Computed values

r2SCAN meta-GGA predicts that RuIr3B [P3m1] has an E_compound − E_competing phases of 62 meV atom⁻¹ and a N(EF) of 0.65 per eV per atom. a calculation of effective masses (r2SCAN on HSE06's structure, without spin-orbit coupling) gives Ba2HgWO6 [I4/m] a hole effective mass in the lightest direction of 0.63 m0, a maximum eigenvalue of the hole effective-mass tensor of 3.00 m0, a separation ΔE between the top valence band and the next lower band at the hole band edge of 0.08 eV, a minimum CB to CB+1 separation ΔE_min around the CBM of 0.92 eV and a minimum VB1–VB2 splitting over states near the VBM of 0.02 eV. Experimentally, NiF2 (P42/mnm) has a band gap of 9.0 eV. r2SCAN+U predicts that rutile nickel fluoride has a calculated band-gap energy of 4.77 eV. r2SCAN with spin-orbit coupling predicts that LiBTe2 [I-42d] has a Rashba coupling strength αR at the bottom of the conduction band in r2SCAN of 0.01 eV Å and a ΔE_valley (VBM, r2SCAN) of 0.000 meV.